Calculated properties

Sn2Si3C5 (Cm) | DFT (PBE) | shortest bond length from C to its first coordination sphere: 1.875 angstrom | maximum first-shell bond length around carbon: 2.200 angstrom
Nb4MnC2S4 (P2/m) | DFT (PBEsol) | shortest bond length from C to its first coordination sphere: 2.188 angstrom | maximum first-shell bond length around carbon: 2.217 angstrom
TiSiC2 (#8) | DFT (PBE) | shortest bond length from C to its first coordination sphere: 1.862 angstrom | maximum first-shell bond length around carbon: 2.081 angstrom
Si2GeC (#8) | DFT (PBEsol) | shortest bond length from C to its first coordination sphere: 1.898 angstrom | maximum first-shell bond length around carbon: 2.030 angstrom
Ti8CN3 (#10) | DFT (r2SCAN) | shortest bond length from C to its first coordination sphere: 2.098 angstrom | maximum first-shell bond length around carbon: 2.100 angstrom
cadmium carbide (CdC6) (#191) | DFT (PBE) (remark: doubtful: the k-mesh, or the interpolation on it, may be too coarse) | shortest bond length from C to its first coordination sphere: 1.422 angstrom | maximum first-shell bond length around carbon: 1.428 angstrom
tantalum niobium carbide (TaNbC) (#10) | DFT (PBEsol) | shortest bond length from C to its first coordination sphere: 2.177 angstrom | maximum first-shell bond length around carbon: 2.180 angstrom
HfZr2MoC2N2 (#8) | DFT (r2SCAN) | shortest bond length from C to its first coordination sphere: 2.206 angstrom | maximum first-shell bond length around carbon: 2.444 angstrom